Computed values

| Crystal | Space group | System | Method | Energy relative to the unstrained cell [meV/atom] | Mean in-plane stress, positive in tension [GPa] |
|---|---|---|---|---|---|
| titanium zinc cobalt nitride (Ti₄ZnCoN₂) | Amm2, no. 38 | +2.4% equibiaxial strain in (010) | PET-OMat-S (machine-learned potential) | 14.30 | 7.639 |